Q: What does RPBE + dilute-defect thermodynamics give for AlZr in Cmcm (0.2 at.% excess Al) (remark: the same calculation in r2SCAN missed its lab check on diffusion in compounds; a lower path may exist)?
A: The effective activation energy for divacancy-mediated diffusion along the a axis at 300 °C (formation + migration) is 4.95 eV.

Q: What does RPBE + dilute-defect thermodynamics give for Al3Ta (tantalum trialuminide) in I4/mmm (0.2 at.% excess Ta, D022 structure) (remark: the same calculation in r2SCAN missed its lab check on diffusion in compounds; a lower path may exist)?
A: The Q2V,eff (∥ c, 300 °C), E_f,2V + Em,2V is 6.32 eV.

Q: What does RPBE + dilute-defect thermodynamics give for RuAl (ruthenium aluminide) in Pm-3m (0.2 at.% excess Al) (remark: the same calculation in r2SCAN missed its lab check on diffusion in compounds; a lower path may exist; uses lower magnetic states in which it wasn't relaxed)?
A: The effective activation energy for divacancy-mediated diffusion at 300 °C (formation + migration) is 5.59 eV and the apparent activation energy for interstitial-mediated diffusion at 300 °C, Al interstitial, formation plus migration is 4.88 eV.

Q: What does RPBE + dilute-defect thermodynamics give for Al2Ti in Cmmm (0.2 at.% excess Al, with the a axis shorter than b) (remark: the same calculation in r2SCAN missed its lab check on diffusion in compounds; a lower path may exist)?
A: The effective activation energy for divacancy-mediated diffusion along the b axis at 300 °C (formation + migration) is 3.74 eV and the Q_eff for Ti interstitial-mediated diffusion, ∥ b, 300 °C (E_f + Em) is 6.71 eV.

Task: estimate the RPBE + dilute-defect thermodynamics result for Al3Zr (zirconium trialuminide) in Pm-3m (0.2 at.% excess Zr) (remark: the same calculation in r2SCAN missed its lab check on diffusion in compounds; a lower path may exist).
Answer: effective activation energy for divacancy-mediated diffusion at 300 °C (formation + migration) 3.70 eV

Q: What does r2SCAN + dilute-defect thermodynamics give for Al3Nb (niobium trialuminide) in I4/mmm (0.2 at.% excess Nb, D022 structure) (remark: this method missed its lab check on diffusion in compounds; a lower path may exist)?
A: The Q2V,eff (∥ c, 300 °C), E_f,2V + Em,2V is 8.21 eV.

Task: estimate the PBEsol + dilute-defect thermodynamics result for AlRe2 in I4/mmm (0.2 at.% excess Al) (remark: the same calculation in r2SCAN missed its lab check on diffusion in compounds; a lower path may exist).
Answer: Q_eff for basal-plane diffusion via divacancies at 300 °C, E_f + Em 8.24 eV, basal-plane apparent activation energy for diffusion by the Al interstitial mechanism at 300 °C, formation plus migration 6.62 eV and basal-plane apparent activation energy for diffusion by the Re interstitial mechanism at 300 °C, formation plus migration 9.44 eV

Q: What does r2SCAN + dilute-defect thermodynamics give for CoSi (cobalt monosilicide) in P213 (0.2 at.% excess Co) (remark: this method missed its lab check on diffusion in compounds; a lower path may exist)?
A: The effective activation energy for divacancy-mediated diffusion at 300 °C (formation + migration) is 3.77 eV.